crystal; space group; case; functional; remark; work function [eV]
MgLaCu2; P63/mmc; (10-10) surface, 7.9 Å film; HSE03; -; 3.00
tetragonal AgSO4; I-4; (100)-oriented surface, thickness t = 5.9 Å; HSEsol; -; 7.98
ZrCoGe; P4/nmm; (100) surface, 3.8 Å film; MS0; -; 4.16
tetragonal CoCu5Al; I4mm; (100)-oriented surface, thickness t = 3.9 Å; r2SCAN; -; 4.32
monoclinic ordered Hf0.5Zr0.25Ti0.25Te2; C2/m; 2D slab, layer count 1; r2SCAN+D3(BJ); doubtful; 4.88
orthorhombic MoCoNi2Si5; Imm2; (010)-oriented surface, thickness t = 7.6 Å; PBEsol; -; 4.62
rhombohedral ZrInSeS; R3m; (11-20)-oriented surface, thickness t = 7.2 Å; SCAN+rVV10; -; 4.17
hexagonal MgNi2In; P6_3/mmc; (10-10)-oriented surface, thickness t = 7.4 Å; HSEsol; -; 4.42
tetragonal Sr4Au2N; I4/mmm; (100)-oriented surface, thickness t = 12.6 Å; PBEsol; -; 2.56
tetragonal HfPtPd2; I4/mmm; (100)-oriented surface, thickness t = 5.9 Å; r2SCAN+D3(BJ); -; 4.33
tetragonal CoPtNi2; P4mm; (110)-oriented surface, thickness t = 7.4 Å; optB88-vdW; -; 5.07
tetragonal MgLaIrGe2; I-4m2; (100)-oriented surface, thickness t = 12.5 Å; rev-vdW-DF2; -; 3.73
IrCo2NiGa4; R-3m; (11-20) surface, 4.1 Å film; PBEsol; -; 4.86
Sc2HfGe2; P4/mbm; (100) surface, 3.6 Å film; r2SCAN+SOC; -; 3.53
cubic AuInSb; F-43m; (110)-oriented surface, thickness t = 4.7 Å; HSE06; doubtful; 4.52
cubic HgSnBi2; Fm-3m; (110)-oriented surface, thickness t = 10.8 Å; r2SCAN+SOC; -; 4.12
orthorhombic TaIr; Pmma; (001)-oriented surface, thickness t = 9.6 Å; r2SCAN; -; 4.23
Sc3Zr; -; (0001) surface slab, about 8 Å thick, with lutetium in place of the outermost scandium; PBEsol; -; 3.81
tetragonal MgZrRh; P4/nmm; (100)-oriented surface, thickness t = 13.0 Å; r2SCAN+D3(BJ)-ATM; -; 3.89
tetragonal Ru4RhPt3; P4mm; (110)-oriented surface, thickness t = 3.8 Å; r2SCAN; -; 5.33
SrIrSi; P213; (001) surface, 6.4 Å film; r2SCAN; -; 3.33
Sc2CuGa2; P4/mbm; (100) surface, 9.7 Å film; r2SCAN; -; 3.29
monoclinic Ni7In3; C2/m; (010)-oriented surface, thickness t = 7.6 Å; PBEsol; -; 4.56
cubic Ca3Ni4In4; I-43m; (001)-oriented surface, thickness t = 3.8 Å; HSE06; -; 4.27
monoclinic ScAu8Ag2; C2/m; (100)-oriented surface, thickness t = 21.4 Å; r2SCAN+D3(BJ); -; 4.32
MnP-type WP; Pnma; (110)-oriented surface, thickness t = 5.6 Å; r2SCAN; -; 4.63
monoclinic MnPtSe4; C2/m; 2D slab, layer count 1; rev-vdW-DF2+U; "not the ground state; doubtful"; 5.52
cubic ScAuCuGa; F-43m; (110)-oriented surface, thickness t = 6.7 Å; PBEsol; -; 4.12
orthorhombic TaNi2Te2; Pnma; 2D slab, layer count 1; rVV10; -; 4.45
orthorhombic La2AlSi; Pmc2_1; (010)-oriented surface, thickness t = 12.1 Å; HISS+SOC; -; 3.40
trigonal InSnBi; P3m1; (11-20)-oriented surface, thickness t = 6.8 Å; r2SCAN+SOC; -; 3.98
ZrAg2; I4/mmm; (100) surface, 3.5 Å film; PBEsol; -; 4.10